Computed values

Q: What does DFT-r2SCAN give for Ti₇P₂S₂ in Imm2?
A: The magnetic moment is 0.04 μB per atom.

Task: estimate the DFT-r2SCAN result for titanium ruthenium sulfide (Ti₃RuS₆) in R3̄.
Answer: magnetic moment 0.00 μB per atom

Q: What does r2SCAN+U give for gallium aluminum chromium fluoride (GaAlCrF₆) in C2?
A: The magnetic moment is 0.44 μB per atom.

Q: What does r2SCAN+U give for Li₂Cu₂(SO₄)₃ in C2/c?
A: The magnetic moment is 0.00 μB per atom.

Q: What does DFT-r2SCAN give for the Hf-Ti-In compound Hf₄TiIn in C2/m?
A: The magnetic moment is 0.12 μB per atom.

Q: What does r2SCAN+U give for barium manganese aluminum fluoride (BaMnAlF₇) in C2/c?
A: The magnetic moment is 0.00 μB per atom.

Q: What does DFT-r2SCAN give for plutonium hafnium fluoride (PuHfF₆) in Fm3̄m?
A: The magnetic moment is 0.74 μB per atom.

Q: What does DFT-r2SCAN give for Ba2PuO5 in C2/c?
A: The magnetic moment is 0.00 μB per atom.

Q: What does DFT-r2SCAN give for Bi₂PuO₄Te in P4/mmm?
A: The magnetic moment is 0.52 μB per atom.

Q: What does DFT-r2SCAN give for CaCo2Ga in R-3m?
A: The magnetic moment is 0.00 μB per atom.

Task: estimate the r2SCAN+U result for Ba₃Ce₂(CO₃)₅F₂ in C2/m.
Answer: magnetic moment 0.07 μB per atom

Task: estimate the r2SCAN+U result for olivine-type LiNiAsO₄.
Answer: magnetic moment 0.00 μB per atom

Q: What does DFT-r2SCAN give for the V-Pt-Ga compound VPtGa in Cmmm?
A: The magnetic moment is 0.03 μB per atom.

Q: What does r2SCAN+U+rVV10 give for gallium titanium iodide (GaTiI₄) in C2/m?
A: The magnetic moment is 0.00 μB per atom.

Q: What does DFT-r2SCAN give for gadolinium rhenium boride (Gd₂Re₃B₆) in C2/c?
A: The magnetic moment is 1.26 μB per atom.

Q: What does r2SCAN+rVV10 give for lutetium cobalt chloride (Lu₄CoCl₅) in C2/m?
A: The magnetic moment is 0.00 μB per atom.